First-principles data

r²SCAN+rVV10 gives TiSiPo [No. 129] a mass per unit volume of 7.29 g/cm^3, an energy above the convex hull of competing phases of 37 meV atom⁻¹, an E$_{coh}$ of 4.58 eV per atom and a Fermi-level density of states of 0.33 per eV per atom.
GGA-PBEsol gives SrCaAl2Ge2 [P-6m2] a mass per unit volume of 3.90 g/cm^3 and a Fermi-level density of states of 0.30 per eV per atom.
r²SCAN gives CoNiSi$_{4}$ [No. 123] a mass per unit volume of 5.04 g/cm^3, an E$_{coh}$ of 5.10 eV per atom and a Fermi-level density of states of 0.17 per eV per atom.
r²SCAN predicts that BaNiH$_{3}$ [No. 221] has a mass per unit volume of 5.87 g/cm^3, an E$_{coh}$ of 3.10 eV per atom and a Fermi-level density of states of 0.228 per eV per atom.
r²SCAN+rVV10 predicts that Cs2Na2TiSe4 [P42/mcm] has a mass per unit volume of 3.63 g/cm^3, an energy above the convex hull of competing phases of 10 meV atom⁻¹ and an E$_{coh}$ of 3.59 eV per atom.
optB86b-vdW gives KHgF3 [R3c] a mass per unit volume of 5.61 g/cm^3 and an energy above the convex hull of competing phases of 10 meV atom⁻¹.
r²SCAN+rVV10 predicts that Ga$_{4}$SiS$_{4}$ [No. 82] has a mass per unit volume of 3.72 g/cm^3, an energy above the convex hull of competing phases of 43 meV atom⁻¹ and an E$_{coh}$ of 3.90 eV per atom.
r²SCAN predicts that Ta$_{2}$MoFe [No. 225] has a mass per unit volume of 13.81 g/cm^3, an energy above the convex hull of competing phases of 53 meV atom⁻¹, an E$_{coh}$ of 6.64 eV per atom and a Fermi-level density of states of 0.38 per eV per atom.
r²SCAN predicts that hexagonal BaI$_{2}$ has a mass per unit volume of 5.07 g/cm^3, an energy above the convex hull of competing phases of -292 meV atom⁻¹ and an E$_{coh}$ of 3.60 eV per atom. In experiments on BaI2 (Pnma), the density is 5.15 g/cm³ (printed as specific gravity) and the cohesive energy is 3.55 eV per atom (heats of formation).
r²SCAN+rVV10 predicts that Ba2AsCl [P63/mmc] has a mass per unit volume of 4.39 g/cm^3 and an E$_{coh}$ of 4.21 eV per atom.
r²SCAN predicts that LaCdSnSb [No. 129] has a mass per unit volume of 7.33 g/cm^3, an energy above the convex hull of competing phases of 117 meV atom⁻¹, an E$_{coh}$ of 3.35 eV per atom and a Fermi-level density of states of 0.24 per eV per atom.
r²SCAN predicts that Ni$_{2}$Si$_{3}$P$_{5}$ [No. 44] has a mass per unit volume of 3.49 g/cm^3, an energy above the convex hull of competing phases of 47 meV atom⁻¹, an E$_{coh}$ of 4.32 eV per atom and a Fermi-level density of states of 0.33 per eV per atom.